Relaxed structures from a DFT study of Cu on Si's site at the threading edge (a-type) dislocation in SiC (P63mc)

They can include metastable forms and reference structures, such as a clean host or a free molecule. Learned potentials proposed many of the starting structures, and made any amorphous part.

The defect in the perfect supercell (C240CuSi239, charge +2, net moment 1 μB), relaxed in r2SCAN:
480
Lattice="15.3883 -15.992 0 15.3883 15.992 0 0 0 10.0766" pbc="T T T"
Si 13.845 -13.32 0.003
Si 12.307 -10.656 0
Si 15.385 -10.649 0
Si 18.469 -10.649 0
Si 7.694 -7.997 0
Si 10.771 -7.994 0
Si 13.848 -7.989 0
Si 16.927 -7.989 0
Si 20.006 -7.989 0
Si 6.158 -5.335 0
Si 9.234 -5.331 0
Si 12.31 -5.328 0
Si 15.388 -5.326 0
Si 18.466 -5.326 0
Si 21.544 -5.328 0
Si 24.621 -5.331 0
Si 4.622 -2.674 0
Si 7.697 -2.668 0
Si 10.773 -2.665 0
Si 13.85 -2.664 0
Si 16.927 -2.663 0
Si 20.005 -2.664 0
Si 23.082 -2.665 0
Si 26.158 -2.667 -0.001
Si 6.162 -0.002 0
Si 9.236 -0.001 0
Si 12.312 0 0
Si 15.389 0 0
Si 18.466 0 0
Si 21.543 0 0
Si 24.619 -0.001 0
Si 4.622 2.671 0.003
Si 7.698 2.668 0.001
Si 10.773 2.666 0
Si 13.85 2.665 0
Si 16.927 2.664 0
Si 20.004 2.664 0
Si 23.081 2.666 0
Si 26.157 2.668 0.001
Si 6.159 5.335 0.001
Si 9.235 5.332 0
Si 12.311 5.329 0
Si 15.389 5.328 0
Si 18.466 5.328 0
Si 21.543 5.329 0
Si 24.62 5.332 0
Si 7.696 7.998 0
Si 10.772 7.995 0
Si 13.849 7.992 0
Si 16.927 7.99 0
Si 20.005 7.992 0
Si 12.309 10.657 0
Si 15.388 10.653 0
Si 18.466 10.653 0.001
Si 16.927 13.315 0.002
C 13.848 -13.324 1.886
C 16.927 -13.321 1.889
C 12.309 -10.66 1.888
C 15.386 -10.657 1.886
C 18.468 -10.657 1.886
C 7.693 -7.997 1.888
C 10.771 -7.995 1.888
C 13.848 -7.994 1.888
C 16.927 -7.994 1.888
C 20.006 -7.994 1.888
C 6.155 -5.333 1.888
C 9.232 -5.331 1.888
C 12.309 -5.33 1.888
C 15.388 -5.329 1.888
C 18.466 -5.329 1.888
C 21.545 -5.33 1.888
C 24.622 -5.331 1.888
C 4.617 -2.67 1.887
C 7.693 -2.666 1.888
C 10.771 -2.665 1.888
C 13.849 -2.665 1.888
C 16.927 -2.665 1.888
C 20.006 -2.665 1.888
C 23.084 -2.665 1.888
C 26.161 -2.666 1.887
C 3.081 -0.003 1.889
C 6.157 0.001 1.887
C 9.232 0 1.888
C 12.31 0 1.888
C 15.388 -0.001 1.888
C 18.466 -0.001 1.888
C 21.545 0 1.888
C 24.622 0 1.887
C 27.698 0.001 1.885
C 4.618 2.667 1.887
C 7.694 2.666 1.888
C 10.771 2.665 1.888
C 13.849 2.664 1.888
C 16.927 2.664 1.888
C 20.005 2.664 1.888
C 23.083 2.665 1.888
C 26.16 2.666 1.888
C 6.156 5.332 1.888
C 9.234 5.331 1.888
C 12.311 5.329 1.888
C 15.388 5.328 1.888
C 18.466 5.328 1.888
C 21.544 5.329 1.888
C 24.621 5.331 1.888
C 7.695 7.997 1.888
C 10.773 7.995 1.888
C 13.85 7.993 1.888
C 16.927 7.992 1.888
C 20.005 7.993 1.888
C 12.311 10.659 1.887
C 15.389 10.657 1.887
C 18.466 10.657 1.888
C 13.85 13.322 1.885
C 16.927 13.321 1.885
C 15.386 15.99 1.887
Si 15.384 -14.211 2.508
Si 13.846 -11.544 2.518
Si 16.927 -11.536 2.511
Si 9.232 -8.884 2.519
Si 12.309 -8.88 2.519
Si 15.387 -8.877 2.518
Si 18.467 -8.877 2.518
Si 21.546 -8.881 2.519
Si 7.695 -6.221 2.519
Si 10.771 -6.218 2.519
Si 13.849 -6.215 2.519
Si 16.927 -6.214 2.519
Si 20.006 -6.215 2.519
Si 23.083 -6.218 2.519
Si 6.159 -3.558 2.518
Si 9.234 -3.554 2.519
Si 12.311 -3.552 2.519
Si 15.388 -3.551 2.52
Si 18.466 -3.551 2.519
Si 21.544 -3.552 2.519
Si 24.62 -3.555 2.519
Si 1.539 -0.898 2.506
Si 4.625 -0.895 2.51
Si 7.698 -0.89 2.518
Si 10.773 -0.888 2.519
Si 13.85 -0.888 2.519
Si 16.927 -0.887 2.519
Si 20.005 -0.888 2.519
Si 23.081 -0.888 2.519
Si 26.157 -0.89 2.518
Si 29.23 -0.895 2.509
Si 3.082 1.781 2.509
Si 6.16 1.779 2.518
Si 9.236 1.778 2.519
Si 12.312 1.777 2.519
Si 15.389 1.776 2.519
Si 18.466 1.776 2.519
Si 21.543 1.777 2.519
Si 24.619 1.778 2.519
Si 27.695 1.779 2.517
Si 4.62 4.448 2.518
Si 7.697 4.445 2.519
Si 10.773 4.442 2.519
Si 13.85 4.441 2.519
Si 16.927 4.44 2.519
Si 20.004 4.441 2.519
Si 23.081 4.442 2.519
Si 26.157 4.445 2.519
Si 9.234 7.108 2.519
Si 12.311 7.105 2.519
Si 15.388 7.103 2.519
Si 18.466 7.103 2.519
Si 21.543 7.105 2.519
Si 10.771 9.771 2.519
Si 13.848 9.767 2.518
Si 16.927 9.766 2.519
Si 20.006 9.768 2.519
Si 12.308 12.434 2.517
Si 15.387 12.43 2.517
Si 18.467 12.43 2.517
C 15.386 -14.214 4.404
C 13.849 -11.548 4.412
C 16.927 -11.538 4.404
C 9.232 -8.884 4.413
C 12.31 -8.883 4.413
C 15.388 -8.881 4.413
C 18.467 -8.881 4.413
C 21.545 -8.883 4.413
C 7.693 -6.22 4.413
C 10.77 -6.218 4.414
C 13.849 -6.217 4.413
C 16.927 -6.218 4.413
C 20.006 -6.218 4.413
C 23.084 -6.218 4.413
C 6.155 -3.556 4.413
C 9.231 -3.554 4.414
C 12.309 -3.553 4.414
C 15.388 -3.553 4.414
C 18.467 -3.553 4.413
C 21.546 -3.553 4.413
C 24.624 -3.553 4.413
C 1.538 -0.897 4.4
C 4.623 -0.895 4.406
C 7.692 -0.889 4.413
C 10.77 -0.888 4.414
C 13.848 -0.889 4.414
C 16.927 -0.889 4.413
C 20.006 -0.889 4.413
C 23.085 -0.888 4.413
C 26.162 -0.889 4.413
C 29.231 -0.895 4.403
C 3.079 1.778 4.405
C 6.154 1.777 4.413
C 9.232 1.777 4.413
C 12.31 1.776 4.413
C 15.388 1.776 4.413
C 18.466 1.776 4.413
C 21.545 1.776 4.413
C 24.622 1.777 4.413
C 27.7 1.778 4.412
C 4.617 4.443 4.413
C 7.694 4.443 4.413
C 10.772 4.441 4.413
C 13.849 4.44 4.413
C 16.927 4.44 4.413
C 20.005 4.44 4.413
C 23.083 4.442 4.413
C 26.16 4.443 4.413
C 9.234 7.108 4.413
C 12.311 7.106 4.413
C 15.388 7.104 4.413
C 18.466 7.104 4.413
C 21.544 7.106 4.413
C 10.773 9.772 4.413
C 13.85 9.77 4.413
C 16.927 9.769 4.413
C 20.004 9.77 4.413
C 12.311 12.436 4.412
C 15.389 12.434 4.411
C 18.465 12.434 4.412
Si 13.846 -13.323 5.032
Si 16.926 -13.327 5.011
Si 12.307 -10.658 5.036
Si 15.385 -10.657 5.034
Si 18.469 -10.657 5.034
Si 10.769 -7.995 5.038
Si 13.847 -7.993 5.037
Si 16.927 -7.993 5.037
Si 20.008 -7.993 5.037
Si 6.154 -5.336 5.037
Si 9.231 -5.331 5.038
Si 12.309 -5.329 5.038
Si 15.388 -5.329 5.038
Si 18.467 -5.329 5.038
Si 21.546 -5.33 5.038
Si 24.623 -5.331 5.038
Si 4.614 -2.673 5.034
Si 7.693 -2.667 5.038
Si 10.771 -2.665 5.038
Si 13.849 -2.665 5.038
Si 16.927 -2.665 5.038
Si 20.006 -2.665 5.038
Si 23.084 -2.665 5.038
Si 26.161 -2.666 5.037
Si 0.006 0 5.004
Si 3.069 0 5.007
Si 6.156 0.002 5.034
Si 9.234 0.001 5.037
Si 12.311 0 5.038
Si 15.388 -0.001 5.038
Si 18.466 -0.001 5.038
Si 21.544 0 5.038
Si 24.621 0.001 5.037
Si 27.698 0.002 5.032
Si 4.619 2.668 5.033
Si 7.697 2.667 5.036
Si 10.773 2.665 5.037
Si 13.85 2.663 5.038
Si 16.927 2.663 5.038
Si 20.004 2.663 5.038
Si 23.081 2.665 5.037
Si 26.157 2.667 5.036
Si 6.159 5.334 5.037
Si 9.236 5.331 5.037
Si 12.312 5.328 5.037
Si 15.389 5.326 5.037
Si 18.466 5.326 5.038
Si 21.542 5.328 5.037
Si 24.619 5.331 5.037
Si 7.697 7.997 5.037
Si 10.774 7.994 5.037
Si 13.85 7.99 5.037
Si 16.927 7.989 5.037
Si 20.004 7.99 5.037
Si 23.08 7.994 5.038
Si 12.312 10.656 5.037
Si 15.388 10.652 5.036
Si 18.466 10.652 5.036
Si 13.851 13.32 5.033
Si 16.927 13.316 5.031
C 13.847 -13.321 6.923
C 16.925 -13.221 6.879
C 12.308 -10.658 6.925
C 15.387 -10.649 6.923
C 18.467 -10.65 6.923
C 7.693 -7.996 6.926
C 10.77 -7.994 6.926
C 13.849 -7.992 6.925
C 16.927 -7.992 6.926
C 20.005 -7.993 6.925
C 6.155 -5.332 6.925
C 9.232 -5.33 6.926
C 12.31 -5.329 6.926
C 15.388 -5.329 6.926
C 18.466 -5.329 6.926
C 21.545 -5.329 6.926
C 24.623 -5.33 6.926
C 4.621 -2.674 6.923
C 7.692 -2.666 6.926
C 10.77 -2.665 6.926
C 13.848 -2.665 6.926
C 16.927 -2.665 6.926
C 20.006 -2.665 6.926
C 23.085 -2.665 6.926
C 26.163 -2.665 6.926
C 3.152 -0.061 6.878
C 30.702 -0.059 6.873
C 6.153 -0.004 6.923
C 9.229 -0.001 6.925
C 12.308 -0.001 6.926
C 15.388 -0.001 6.926
C 18.467 -0.001 6.926
C 21.547 -0.001 6.926
C 24.626 -0.001 6.925
C 27.702 -0.004 6.921
C 4.619 2.67 6.924
C 7.694 2.667 6.925
C 10.771 2.665 6.926
C 13.849 2.664 6.926
C 16.927 2.663 6.926
C 20.006 2.664 6.926
C 23.083 2.665 6.926
C 26.16 2.667 6.925
C 6.157 5.334 6.925
C 9.234 5.332 6.926
C 12.31 5.329 6.926
C 15.388 5.328 6.926
C 18.466 5.328 6.926
C 21.544 5.329 6.926
C 24.62 5.332 6.926
C 7.696 7.997 6.926
C 10.773 7.996 6.926
C 13.849 7.993 6.926
C 16.927 7.991 6.926
C 20.005 7.992 6.926
C 12.311 10.66 6.925
C 15.388 10.654 6.925
C 18.466 10.654 6.925
C 13.846 13.32 6.921
C 16.928 13.311 6.922
Si 12.301 -12.43 7.558
Si 15.37 -12.428 7.569
Si 18.483 -12.429 7.569
Si 10.767 -9.77 7.558
Si 13.839 -9.765 7.56
Si 16.927 -9.766 7.56
Si 20.015 -9.766 7.56
Si 9.231 -7.108 7.558
Si 12.306 -7.105 7.559
Si 15.387 -7.104 7.559
Si 18.467 -7.104 7.559
Si 21.548 -7.105 7.559
Si 4.614 -4.458 7.561
Si 7.693 -4.445 7.559
Si 10.77 -4.442 7.559
Si 13.848 -4.441 7.558
Si 16.927 -4.441 7.558
Si 20.006 -4.441 7.558
Si 23.084 -4.442 7.558
Si 26.161 -4.445 7.559
Si 3.068 -1.803 7.569
Si 6.155 -1.781 7.561
Si 9.233 -1.777 7.559
Si 12.31 -1.777 7.559
Si 15.388 -1.777 7.558
Si 18.466 -1.777 7.558
Si 21.544 -1.777 7.558
Si 24.622 -1.777 7.559
Si 27.7 -1.78 7.561
Cu 1.537 0.898 7.552
Si 4.619 0.908 7.572
Si 7.699 0.896 7.562
Si 10.773 0.89 7.559
Si 13.85 0.887 7.558
Si 16.927 0.887 7.558
Si 20.005 0.887 7.558
Si 23.082 0.89 7.559
Si 26.156 0.896 7.561
Si 29.235 0.909 7.57
Si 6.164 3.561 7.558
Si 9.237 3.556 7.558
Si 12.312 3.552 7.558
Si 15.389 3.55 7.558
Si 18.466 3.55 7.558
Si 21.542 3.552 7.558
Si 24.617 3.556 7.558
Si 7.699 6.222 7.558
Si 10.774 6.218 7.558
Si 13.85 6.214 7.558
Si 16.927 6.213 7.558
Si 20.004 6.214 7.558
Si 23.08 6.218 7.558
Si 9.235 8.884 7.558
Si 12.313 8.878 7.558
Si 15.389 8.874 7.558
Si 18.466 8.874 7.558
Si 21.542 8.878 7.559
Si 13.852 11.535 7.561
Si 16.927 11.53 7.558
Si 15.399 14.19 7.568
C 12.31 -12.436 9.451
C 15.384 -12.43 9.453
C 18.47 -12.43 9.453
C 10.771 -9.772 9.452
C 13.847 -9.769 9.451
C 16.927 -9.77 9.452
C 20.008 -9.769 9.451
C 9.232 -7.107 9.452
C 12.309 -7.106 9.452
C 15.388 -7.106 9.452
C 18.467 -7.106 9.452
C 21.545 -7.106 9.451
C 4.616 -4.447 9.452
C 7.693 -4.443 9.452
C 10.77 -4.442 9.452
C 13.849 -4.441 9.452
C 16.927 -4.441 9.452
C 20.006 -4.441 9.452
C 23.084 -4.442 9.452
C 26.162 -4.443 9.452
C 3.078 -1.785 9.452
C 6.154 -1.778 9.453
C 9.232 -1.777 9.452
C 12.309 -1.777 9.452
C 15.388 -1.777 9.452
C 18.466 -1.777 9.452
C 21.545 -1.777 9.452
C 24.623 -1.777 9.452
C 27.701 -1.777 9.452
C 1.542 0.893 9.545
C 4.62 0.891 9.453
C 7.695 0.89 9.452
C 10.771 0.888 9.452
C 13.849 0.888 9.452
C 16.927 0.887 9.452
C 20.006 0.888 9.452
C 23.084 0.888 9.451
C 26.16 0.89 9.451
C 29.236 0.891 9.452
C 6.156 3.556 9.451
C 9.233 3.554 9.452
C 12.31 3.553 9.452
C 15.388 3.552 9.452
C 18.466 3.552 9.452
C 21.544 3.553 9.452
C 24.622 3.554 9.452
C 7.695 6.22 9.452
C 10.772 6.218 9.451
C 13.85 6.217 9.451
C 16.927 6.216 9.452
C 20.005 6.217 9.452
C 23.082 6.218 9.452
C 9.234 8.885 9.452
C 12.312 8.882 9.451
C 15.389 8.88 9.451
C 18.466 8.88 9.451
C 21.543 8.882 9.452
C 13.851 11.545 9.451
C 16.927 11.544 9.451
C 15.389 14.208 9.451
Si 16.927 -13.303 10.074
Si 3.094 -0.012 10.075
Si 27.693 -0.002 10.075
Si 30.762 -0.012 10.073
Si 13.845 13.318 10.075

The defect in the perfect supercell (C240CuSi239, charge +2, net moment 1 μB), relaxed in r2SCAN:
480
Lattice="15.3883 -15.992 0 15.3883 15.992 0 0 0 10.0766" pbc="T T T"
Si 13.861 -13.3 0.013
Si 16.915 -13.301 0.013
Si 12.314 -10.646 0.002
Si 15.388 -10.641 -0.001
Si 18.462 -10.646 0.002
Si 7.695 -7.997 -0.001
Si 10.773 -7.99 -0.001
Si 20.003 -7.99 -0.001
Si 6.159 -5.334 -0.001
Si 24.616 -5.334 -0.001
Si 4.625 -2.673 0
Si 7.697 -2.668 -0.001
Si 23.078 -2.668 -0.001
Si 26.151 -2.674 -0.001
Si 3.078 -0.023 0.015
Si 6.157 -0.008 0.003
Si 9.232 -0.001 0
Si 21.544 -0.001 -0.001
Si 24.619 -0.008 0.002
Si 27.697 -0.023 0.014
Si 4.614 2.669 0.002
Si 7.693 2.666 0
Si 23.083 2.666 0
Si 26.162 2.669 0.002
Si 6.154 5.333 -0.001
Si 24.622 5.333 -0.001
Si 10.768 7.993 -0.001
Si 13.848 7.991 -0.001
Si 16.928 7.991 -0.001
Si 20.008 7.993 -0.001
Si 12.301 10.654 0.002
Si 15.388 10.653 0.001
Si 18.475 10.654 0.002
Si 13.831 13.316 0.012
Si 16.944 13.317 0.012
Cu 15.385 15.982 0.022
C 13.849 -13.32 1.89
C 16.927 -13.32 1.89
C 12.31 -10.657 1.886
C 15.388 -10.655 1.886
C 18.466 -10.657 1.887
C 7.694 -7.997 1.887
C 10.771 -7.994 1.887
C 13.849 -7.992 1.886
C 16.927 -7.992 1.887
C 20.005 -7.994 1.887
C 6.155 -5.332 1.887
C 9.232 -5.33 1.887
C 12.31 -5.329 1.887
C 15.388 -5.328 1.887
C 18.466 -5.328 1.887
C 21.544 -5.33 1.887
C 24.621 -5.333 1.887
C 4.616 -2.668 1.887
C 7.693 -2.666 1.887
C 10.77 -2.665 1.887
C 13.848 -2.664 1.887
C 16.927 -2.664 1.887
C 20.006 -2.665 1.887
C 23.083 -2.666 1.887
C 26.16 -2.668 1.887
C 3.078 -0.002 1.891
C 6.154 -0.001 1.887
C 9.231 0 1.887
C 12.309 0 1.887
C 15.388 0 1.887
C 18.467 0 1.887
C 21.545 0 1.887
C 24.623 -0.001 1.887
C 27.699 -0.002 1.891
C 4.614 2.666 1.887
C 7.692 2.665 1.887
C 10.77 2.665 1.887
C 13.849 2.664 1.887
C 16.927 2.664 1.887
C 20.006 2.665 1.887
C 23.084 2.665 1.887
C 26.162 2.666 1.887
C 6.154 5.331 1.886
C 9.232 5.33 1.886
C 12.31 5.329 1.887
C 15.388 5.328 1.887
C 18.466 5.329 1.887
C 21.544 5.329 1.887
C 24.622 5.331 1.886
C 7.693 7.995 1.887
C 10.771 7.993 1.887
C 13.849 7.993 1.887
C 16.927 7.993 1.887
C 20.005 7.993 1.887
C 12.309 10.656 1.887
C 15.388 10.657 1.887
C 18.467 10.656 1.887
C 13.847 13.319 1.891
C 16.929 13.319 1.891
C 0.002 0 2.003
Si 15.389 -14.194 2.523
Si 13.848 -11.536 2.521
Si 16.928 -11.536 2.52
Si 9.233 -8.883 2.518
Si 12.31 -8.877 2.519
Si 15.388 -8.874 2.519
Si 18.466 -8.877 2.519
Si 21.543 -8.883 2.518
Si 7.695 -6.22 2.519
Si 10.772 -6.216 2.519
Si 13.849 -6.213 2.519
Si 16.927 -6.213 2.519
Si 20.004 -6.216 2.519
Si 23.08 -6.22 2.519
Si 6.159 -3.557 2.519
Si 9.234 -3.553 2.519
Si 12.31 -3.551 2.519
Si 18.465 -3.551 2.519
Si 21.542 -3.554 2.519
Si 24.617 -3.557 2.519
Si 15.388 -3.55 2.519
Si 1.556 -0.905 2.525
Si 4.624 -0.893 2.522
Si 7.697 -0.89 2.519
Si 10.772 -0.887 2.519
Si 13.849 -0.886 2.518
Si 16.927 -0.886 2.518
Si 20.004 -0.887 2.518
Si 23.079 -0.89 2.519
Si 26.152 -0.893 2.521
Si 29.221 -0.904 2.524
Si 3.08 1.781 2.519
Si 6.157 1.778 2.518
Si 9.233 1.778 2.518
Si 12.31 1.777 2.518
Si 15.388 1.777 2.518
Si 18.466 1.777 2.518
Si 21.543 1.777 2.518
Si 24.619 1.778 2.518
Si 27.696 1.781 2.519
Si 4.617 4.447 2.518
Si 7.694 4.443 2.518
Si 10.771 4.441 2.518
Si 13.849 4.44 2.518
Si 16.927 4.44 2.518
Si 20.005 4.441 2.518
Si 23.082 4.443 2.518
Si 26.159 4.446 2.518
Si 9.231 7.106 2.518
Si 12.309 7.104 2.518
Si 15.388 7.103 2.519
Si 18.466 7.104 2.519
Si 21.544 7.106 2.519
Si 10.768 9.768 2.519
Si 13.848 9.766 2.519
Si 16.928 9.766 2.519
Si 20.008 9.768 2.52
Si 12.303 12.428 2.521
Si 15.388 12.428 2.52
Si 18.473 12.428 2.522
C 15.388 -14.208 4.42
C 13.849 -11.543 4.411
C 16.927 -11.543 4.411
C 9.233 -8.884 4.412
C 12.31 -8.881 4.412
C 15.388 -8.88 4.412
C 18.465 -8.881 4.412
C 21.543 -8.884 4.412
C 7.694 -6.22 4.412
C 10.771 -6.218 4.412
C 13.849 -6.216 4.412
C 16.927 -6.216 4.412
C 20.005 -6.218 4.412
C 23.082 -6.22 4.412
C 6.155 -3.556 4.413
C 9.232 -3.554 4.412
C 12.31 -3.552 4.412
C 15.388 -3.552 4.412
C 18.466 -3.552 4.412
C 21.544 -3.554 4.412
C 24.621 -3.556 4.412
C 1.544 -0.895 4.42
C 4.618 -0.891 4.413
C 7.693 -0.889 4.413
C 10.77 -0.888 4.412
C 13.849 -0.887 4.412
C 16.927 -0.887 4.412
C 20.006 -0.888 4.412
C 23.083 -0.889 4.412
C 26.158 -0.891 4.412
C 29.233 -0.895 4.419
C 3.076 1.777 4.411
C 6.153 1.777 4.412
C 9.231 1.777 4.412
C 12.309 1.777 4.412
C 15.388 1.777 4.412
C 18.467 1.777 4.412
C 21.545 1.777 4.412
C 24.622 1.776 4.412
C 27.7 1.777 4.411
C 4.615 4.443 4.412
C 7.693 4.442 4.412
C 10.771 4.441 4.412
C 13.849 4.441 4.412
C 16.927 4.441 4.412
C 20.006 4.441 4.412
C 23.084 4.442 4.412
C 26.161 4.443 4.412
C 9.232 7.106 4.412
C 12.31 7.105 4.412
C 15.388 7.105 4.412
C 18.466 7.105 4.412
C 21.544 7.106 4.412
C 10.771 9.77 4.412
C 13.849 9.77 4.412
C 16.927 9.77 4.412
C 20.005 9.77 4.413
C 12.308 12.433 4.412
C 15.388 12.434 4.412
C 18.468 12.433 4.412
Si 13.846 -13.318 5.029
Si 16.93 -13.318 5.03
Si 12.308 -10.656 5.035
Si 15.388 -10.653 5.035
Si 18.468 -10.656 5.035
Si 7.694 -7.997 5.037
Si 10.77 -7.994 5.036
Si 13.848 -7.991 5.036
Si 16.927 -7.991 5.036
Si 20.006 -7.994 5.037
Si 6.156 -5.334 5.037
Si 9.232 -5.331 5.037
Si 12.31 -5.328 5.037
Si 15.388 -5.327 5.037
Si 18.466 -5.328 5.037
Si 21.543 -5.331 5.037
Si 24.62 -5.334 5.037
Si 4.619 -2.67 5.037
Si 7.695 -2.667 5.037
Si 10.771 -2.665 5.037
Si 13.849 -2.664 5.037
Si 16.927 -2.664 5.037
Si 20.004 -2.665 5.037
Si 23.081 -2.667 5.037
Si 26.157 -2.67 5.037
Si -0.001 -0.001 5.021
Si 3.083 0 5.031
Si 6.157 0 5.036
Si 9.233 0 5.037
Si 12.31 0 5.037
Si 15.388 0 5.037
Si 18.466 0 5.037
Si 21.543 0 5.037
Si 24.619 0 5.036
Si 27.693 -0.001 5.031
Si 4.618 2.668 5.034
Si 7.695 2.666 5.036
Si 10.772 2.664 5.037
Si 13.849 2.663 5.037
Si 16.927 2.663 5.037
Si 20.004 2.664 5.037
Si 23.081 2.666 5.036
Si 26.157 2.668 5.034
Si 6.156 5.332 5.036
Si 9.233 5.329 5.036
Si 12.31 5.327 5.037
Si 15.388 5.327 5.037
Si 18.466 5.327 5.037
Si 21.543 5.329 5.037
Si 24.62 5.332 5.036
Si 7.694 7.995 5.037
Si 10.771 7.991 5.037
Si 13.849 7.99 5.036
Si 16.927 7.99 5.037
Si 20.005 7.991 5.037
Si 12.309 10.654 5.037
Si 15.388 10.653 5.036
Si 18.467 10.654 5.037
Si 13.846 13.316 5.032
Si 16.93 13.316 5.032
C 13.851 -13.317 6.916
C 16.925 -13.317 6.917
C 12.311 -10.658 6.924
C 15.388 -10.655 6.923
C 18.465 -10.658 6.924
C 7.694 -7.996 6.925
C 10.771 -7.994 6.925
C 13.849 -7.992 6.924
C 16.927 -7.992 6.924
C 20.004 -7.994 6.925
C 6.155 -5.332 6.925
C 9.232 -5.33 6.925
C 12.31 -5.328 6.925
C 15.388 -5.328 6.925
C 18.466 -5.328 6.925
C 21.544 -5.33 6.925
C 24.621 -5.332 6.925
C 4.616 -2.667 6.925
C 7.693 -2.666 6.925
C 10.77 -2.664 6.925
C 13.849 -2.664 6.925
C 16.927 -2.664 6.925
C 20.006 -2.664 6.925
C 23.083 -2.666 6.925
C 26.16 -2.667 6.925
C 3.078 -0.003 6.92
C 6.152 0 6.926
C 9.23 0 6.925
C 12.309 0 6.925
C 15.388 0 6.925
C 18.467 0 6.925
C 21.545 0 6.925
C 24.623 0 6.925
C 27.697 -0.004 6.919
C 4.614 2.666 6.924
C 7.692 2.665 6.925
C 10.77 2.665 6.925
C 13.849 2.664 6.925
C 16.927 2.664 6.925
C 20.006 2.665 6.925
C 23.084 2.665 6.924
C 26.162 2.666 6.923
C 6.154 5.331 6.924
C 9.232 5.33 6.925
C 12.31 5.329 6.925
C 15.388 5.329 6.925
C 18.466 5.329 6.925
C 21.544 5.33 6.925
C 24.622 5.331 6.924
C 7.693 7.996 6.925
C 10.771 7.994 6.925
C 13.849 7.993 6.925
C 16.927 7.993 6.925
C 20.005 7.994 6.925
C 12.309 10.658 6.925
C 15.388 10.658 6.925
C 18.466 10.658 6.925
C 13.844 13.321 6.919
C 16.932 13.321 6.92
C 15.387 15.989 6.92
Si 15.388 -12.427 7.549
Si 1.541 0.898 7.534
Si 29.232 0.898 7.532
Si 15.387 14.202 7.54
Si 12.307 -12.433 7.551
Si 18.468 -12.433 7.551
Si 10.769 -9.77 7.555
Si 13.848 -9.765 7.555
Si 16.928 -9.766 7.555
Si 20.006 -9.77 7.555
Si 9.232 -7.107 7.556
Si 12.309 -7.104 7.556
Si 15.388 -7.103 7.556
Si 18.466 -7.104 7.556
Si 21.544 -7.107 7.556
Si 4.617 -4.447 7.556
Si 7.694 -4.444 7.556
Si 10.771 -4.441 7.556
Si 13.849 -4.44 7.556
Si 16.927 -4.44 7.556
Si 20.005 -4.441 7.556
Si 23.082 -4.444 7.556
Si 26.158 -4.448 7.556
Si 3.08 -1.782 7.552
Si 6.156 -1.778 7.556
Si 9.233 -1.777 7.556
Si 12.31 -1.776 7.557
Si 15.388 -1.776 7.557
Si 18.466 -1.776 7.557
Si 21.543 -1.777 7.556
Si 24.619 -1.778 7.556
Si 27.696 -1.782 7.552
Si 4.616 0.891 7.552
Si 7.694 0.89 7.555
Si 10.771 0.888 7.556
Si 13.849 0.887 7.557
Si 16.927 0.887 7.556
Si 20.005 0.888 7.556
Si 23.082 0.889 7.555
Si 26.159 0.891 7.551
Si 6.156 3.555 7.554
Si 9.233 3.553 7.556
Si 12.31 3.551 7.556
Si 15.388 3.551 7.556
Si 18.466 3.551 7.556
Si 21.543 3.553 7.556
Si 24.62 3.555 7.554
Si 7.695 6.218 7.556
Si 10.772 6.216 7.556
Si 13.849 6.214 7.556
Si 16.927 6.214 7.556
Si 20.004 6.216 7.556
Si 23.081 6.218 7.556
Si 9.232 8.881 7.556
Si 12.31 8.878 7.556
Si 15.388 8.877 7.556
Si 18.466 8.878 7.556
Si 21.543 8.881 7.556
Si 13.849 11.541 7.553
Si 16.927 11.541 7.554
C 12.309 -12.432 9.447
C 15.388 -12.422 9.445
C 18.467 -12.432 9.447
C 10.772 -9.772 9.449
C 13.849 -9.765 9.45
C 16.927 -9.765 9.449
C 20.004 -9.772 9.449
C 3.08 -1.783 9.448
C 27.696 -1.783 9.447
C 1.603 0.943 9.411
C 4.609 0.891 9.447
C 7.687 0.889 9.45
C 23.089 0.889 9.45
C 26.167 0.891 9.447
C 29.171 0.945 9.408
C 6.152 3.553 9.45
C 24.625 3.553 9.45
C 12.311 8.881 9.45
C 18.465 8.881 9.45
C 13.848 11.54 9.449
C 16.928 11.54 9.449
C 15.388 14.115 9.412
C 9.233 -7.108 9.45
C 12.31 -7.104 9.45
C 15.388 -7.103 9.45
C 18.466 -7.104 9.45
C 21.543 -7.108 9.45
C 4.618 -4.446 9.451
C 7.694 -4.443 9.451
C 10.771 -4.441 9.451
C 13.849 -4.44 9.45
C 16.927 -4.44 9.45
C 20.005 -4.441 9.45
C 23.082 -4.443 9.45
C 26.158 -4.446 9.45
C 6.155 -1.779 9.45
C 9.231 -1.777 9.451
C 12.309 -1.776 9.451
C 15.388 -1.776 9.451
C 18.467 -1.776 9.45
C 21.545 -1.777 9.45
C 24.621 -1.779 9.45
C 10.768 0.888 9.45
C 13.848 0.888 9.451
C 16.928 0.888 9.45
C 20.008 0.888 9.45
C 9.23 3.553 9.45
C 12.309 3.552 9.45
C 15.388 3.552 9.45
C 18.467 3.552 9.45
C 21.546 3.553 9.45
C 7.692 6.218 9.45
C 10.771 6.217 9.45
C 13.849 6.217 9.45
C 16.927 6.217 9.45
C 20.005 6.217 9.45
C 23.084 6.218 9.45
C 9.232 8.882 9.45
C 15.388 8.881 9.45
C 21.544 8.882 9.451
Si 13.849 -7.985 10.075
Si 16.927 -7.985 10.075
Si 9.235 -5.33 10.075
Si 12.31 -5.325 10.075
Si 15.388 -5.324 10.075
Si 18.465 -5.326 10.075
Si 21.541 -5.33 10.075
Si 10.772 -2.664 10.075
Si 13.849 -2.662 10.075
Si 16.927 -2.662 10.075
Si 20.004 -2.664 10.075
Si 12.31 0.001 10.075
Si 15.388 0.001 10.075
Si 18.466 0.001 10.075
Si 10.771 2.665 10.075
Si 13.849 2.665 10.075
Si 16.927 2.665 10.075
Si 20.006 2.665 10.075
Si 9.231 5.33 10.075
Si 12.31 5.329 10.075
Si 15.388 5.328 10.075
Si 18.466 5.329 10.075
Si 21.545 5.33 10.075
Si 7.692 7.996 10.075
